{"compound": "Ba2Co3F10", "space_group": "C2/m", "method": "r²SCAN+U", "elastic constant C44 [GPa]": 34.4, "elastic constant C55 [GPa]": 27.4, "elastic constant C66 [GPa]": 32.3, "elastic constant C15 [GPa]": -3.2, "elastic constant C25 [GPa]": 2.3, "elastic constant C35 [GPa]": 6.8}
{"compound": "Ca2AgAu3Al4", "space_group": "P-4m2", "method": "DFT (r2SCAN)", "volume per atom [A^3/atom]": 20}
{"compound": "WMo3Te2Se6", "space_group": "P-6m2", "method": "r²SCAN+rVV10", "bulk modulus [GPa]": 48}
{"compound": "Pa2PN5", "space_group": "C2/c", "method": "DFT (r2SCAN)", "enthalpy of formation [eV per atom]": -1.5}
{"compound": "Cs(O2)4", "space_group": "Immm", "method": "r²SCAN+rVV10", "electron effective mass m* [mₑ]": 5.30}
{"compound": "NaEuGeO4", "space_group": "Pnma", "method": "DFT (r2SCAN)", "magnetic moment [μ_B/atom]": 0.9}
{"compound": "RhPd2", "space_group": "Immm", "method": "DFT (r2SCAN)", "electron occupation of the 4d subshell per rhodium atom": 8.1, "centre of gravity of the occupied Rh 4d states with respect to the Fermi energy [eV]": -2.62, "electron occupation of the 4d subshell per palladium atom": 9.2, "centre of gravity of the occupied Pd 4d states with respect to the Fermi energy [eV]": -2.94}
{"compound": "Zr4Ti2C3Sb3", "space_group": "C2/c", "method": "DFT (r2SCAN)", "volume per atom [A^3/atom]": 17}